DFT results

Compound  Space group  Case  Functional  Remark  Result
bilayer of WSiGeN4 (N-Si-N-W-N-Ge-N from the bottom) on MoSi2N4 in AbBcBbA AbBcBbA stacking  -  stacking sequence read from the bottom up, capital letters denote anions, lattice-matched by strain  LDA  not checked against measurements  E − E(AbBcBbA BcCaCcB) 44.29 meV per unit cell; vertical distance between the nearest atomic planes of adjacent layers 3.643 Å; Δφ (electrostatic potential in vacuum, above minus below) -542.5 mV
a-Ga-Zn-O (cation ratio Ga:Zn = 1:2)  -  O atom (bonded to 2 Ga and 1 Zn; 3.81 Å from the defect) at interstitial H (charge -1; as a hydroxyl; nearest metals Zn at 2.5 Å, Ga at 2.5 Å, Zn at 2.6 Å, Ga at 2.7 Å and Zn at 2.8 Å)  r²SCAN  not checked against measurements; a learned potential made the glass; it may ionize in a larger cell; metals trap two of the electrons, and in HSE06 such forms are almost never as stable as charge +1; without the cell's charged background, about 0.2 eV higher per unit of positive charge; with the core hole its sign may differ  initial-state O 1s core-level shift (CLS) from the mean O binding energy in the defect-free film 0.12 eV; initial-state O 1s core-level binding energy shift relative to the same atom in the defect-free structure -0.18 eV
zinc blende ZnS  F-43m  interstitial As  HSE  a lower state may be missing; a further charge may be stable; the guest may have taken a host atom's site; this method missed its lab check  maximum stable charge state 3 e
hexagonal lanthana  P-3m1  Ge substitutional on La adjacent to a N substitutional on O, defect charge +2, O site with CN = 4, host d(O–La) = 2.37–2.45 Å  r²SCAN  -  QTAIM charge of a single La atom 3.3 Å away from the defect centre 2.12 e; QTAIM charge of a single La atom 3.4 Å away from the defect centre 2.09 e; QTAIM charge of a single O atom 3.5 Å away from the defect centre -1.38 e; QTAIM charge of a single O atom 3.6 Å away from the defect centre -1.38 e; QTAIM charge of a single O atom 3.7 Å away from the defect centre -1.44 e; QTAIM charge of a single La atom 3.9 Å away from the defect centre 2.11 e
CH<sub>3</sub>C(CH<sub>2</sub>)OH/NiAl(100) (Al-terminated)  -  -  RPBE//rev-vdW-DF2  the same calculation in rev-vdW-DF2 missed its lab check  adsorbate binding energy (negative = attractive) -1.31 eV; energy of formation from CH<sub>4</sub>(g), H<sub>2</sub>O(g) and H<sub>2</sub>(g) 2.41 eV
a-In-Zn-O (cation ratio In:Zn = 1:2)  -  O atom (bonded to 2 In and 2 Zn at 1.97 to 2.27 Å), defect-free, melt-quenched sample 5  r²SCAN with semicore states  such values missed their lab check; a learned potential made the glass  ¹⁷O quadrupolar coupling constant C_Q 3.24 MHz
(101) surface of α-cristobalite SiO<sub>2</sub> with 4.9 Q³ silanols per nm²  -  reaction O-H* + Ta(OEt)5 → O-Ta(OEt)4* + EtOH (first ligand exchange), 1.63 nm² surface cell  HSE06-D3(BJ)//r²SCAN+rVV10  -  slab LUMO energy relative to vacuum after the reaction step (any gaseous product removed) -1.14 eV
HfO<sub>2</sub>(-111) (monoclinic, clean surface)  -  surface Hf atom (bonded to 6 O and H; 1.4 Å below the adsorbate-free surface's top heavy atom; one of 3 alike) beside intact adsorbed Si2H6, surface coverage 0.76 nm⁻²  PBEsol ΔSCF on r²SCAN+rVV10 geometries  its lab check passed, but had no case like this; at best metastable, as a reacted form is lower; less sure for a transition metal in a compound  E<sub>B</sub>(Hf 4f7/2) − E<sub>B</sub>(substrate Hf 4f7/2) -0.01 eV
the gas-phase protolysis Ti(N(CH3)2)2Cl2 + N2H4 → Ti(N(CH3)2)(NH2NH)Cl2 + HN(CH3)2  -  -  transition-state theory with Eckart tunneling on ωB97M-V//ωB97X-D3(BJ)  this method missed its lab check on rates  log10 k<sub>HPL</sub> at 100 °C (k in cm³/molecule/s) -19.1; log10 k<sub>HPL</sub> at 200 °C (k in cm³/molecule/s) -18.5; log10 k<sub>HPL</sub> at 300 °C (k in cm³/molecule/s) -18.0; log10 k<sub>HPL</sub> at 400 °C (k in cm³/molecule/s) -17.6
amorphous mixed oxide of indium, gallium and zinc in the atomic proportions 3:1:1  -  O atom (bonded to 4 In; 3.86 Å from the defect) at an O vacancy holding one H (charge +1; as H on metal; the missing O was bonded to 1 In and 2 Ga; nearest metals Ga at 1.9 Å, Ga at 2.2 Å, In at 2.8 Å, In at 3.4 Å and In at 3.5 Å)  r²SCAN  such values missed their lab check; a learned potential made the glass  ¹⁷O quadrupolar coupling constant C_Q 2.03 MHz; quadrupolar asymmetry parameter η<sub>Q</sub> 0.71
gas-phase dissociative ionization e⁻ + W(O)Et4 → WEt4⁺ (rearranged) + O + 2 e⁻  -  -  PBE0-D3(BJ)//ωB97X-D3(BJ)  not checked against measurements  thermochemical threshold at 0 K 12.29 eV
self-standing CeO<sub>2</sub>(111) film of 5 cationic layers derived from the bulk Fm-3m fluorite structure  -  per face and per 51 Å² cell: 1 O exchanged, each for 2 Cl  r²SCAN+rVV10  not checked against measurements  avg. bond length (cation layer no. 1 from the surface, top/bottom avg.) 2.356 Å; avg. bond length (cation layer no. 2 from the surface, top/bottom avg.) 2.349 Å; avg. bond length (cation layer no. 3 from the surface, top/bottom avg.) 2.350 Å